DFT results

compound  space group  case  theory  remark  result
β-Si3N4(0001) surface with 6.0 NH2 and 6.0 NH groups per nm²  -  Al atom (in C2H7AlN; bonded to N and C, and to 3 N of the surface) of the adsorbed product of the step N-AlEt2* + NH3 → N-AlEt(NH2)* + C2H6 (earlier: AlEt3 monomer binds at N-H and loses Et as C2H6), at a coverage of 0.67/nm²  r2SCAN+rVV10  the product may have lower forms  bond length d(Al-N) 1.87 Å; bond length d(Al-C) 2.01 Å; distance from Al to the nearest surface N atom 1.88 Å; maximum bond length r_max(Al–N_surf) 2.23 Å; height along the surface normal, measured from the adsorbate-free slab's topmost heavy atom 0.2 Å
wurtzite ZnO  P63mc  Al on Zn's site next to N on O's site, charge 0, Cs symmetry  RPBE at r2SCAN's lattice  -  d(Al–N) at the defect 1.807 Å
Ru(0001) surface with a 1/4 ML p(2×2) oxygen adlayer in hcp hollow sites  -  Al atom (in C3H9AlN; bonded to N, and to O and 2 Ru of the surface) of reacted AlH3(NMe3) (split into C3H11AlN (on O and Ru) and H (on Ru)), at a coverage of 0.99/nm²  r2SCAN+rVV10  other products may be lower  bond length d(Al-N) 1.98 Å; bond length between adsorbate Al and surface O 1.72 Å; distance from Al to the nearest surface Ru atom 2.50 Å; maximum bond length r_max(Al–Ru_surf) 2.53 Å; height along the surface normal, measured from the adsorbate-free slab's topmost heavy atom 0.8 Å
hydroxylated α-cristobalite SiO2(101) (single silanols, 4.9 OH/nm²)  -  Al atom (in CH5AlN; bonded to N and C, and to 2 O of the surface) of the adsorbed product of the step O-AlMe2* + NH3 → O-AlMe(NH2)* + CH4 (earlier: AlMe3 monomer binds at O-H and loses Me as CH4), at a coverage of 0.61/nm²  r2SCAN+rVV10  the product may have lower forms  bond length d(Al-N) 1.85 Å; bond length d(Al-C) 1.94 Å; distance from Al to the nearest surface O atom 1.73 Å; maximum bond length r_max(Al–O_surf) 1.98 Å; height along the surface normal, measured from the adsorbate-free slab's topmost heavy atom 0.9 Å